DFT results

With DD-RSH-CAM, we obtain for an Ar interstitial (Ar_i) in cubic Al8SbAs7 (F-43m) (chemically ordered alloy) a nearest-neighbour Ar–Al distance, charge state 0 of 2.61 Å.